LaCl3 bulk in P63/m, etch reaction LaCl3(s) + Hdmae(g) → LaCl2(dmae)(g) + HCl(g) (dmae = 2-dimethylaminoethoxide); ωB97M-V//r²SCAN+rVV10 (remark: only r2SCAN+rVV10 has a lab check's verdict); total reaction energy per atom removed 3.40 eV
Si(001) with an overlayer of Al2O3, Al atom (bonded to 5 O at 1.79 to 2.05 Å; 2.1 Å from the defect's centre; 2.0 Å into the amorphous Al2O3 from the interface) at an O vacancy (charge +2; 2.8 Å into the amorphous Al2O3 from the interface) in a stack; PBEsol ΔSCF on HSE06 geometries (remark: atoms' shifts narrowly missed their lab check; one small model of the interface; includes a wider rearrangement of the stack; a final state kept from drawing electrons into an empty level; the frozen core made Al's shifts 12% off in test molecules); Al 2p core-level shift relative to the same atom in the defect-free structure 1.10 eV; Al 2p core-level shift in the initial-state approximation, with respect to the same atom in the absence of the defect 1.26 eV; core-hole screening contribution to the Al 2p shift with respect to the same atom in the absence of the defect -0.16 eV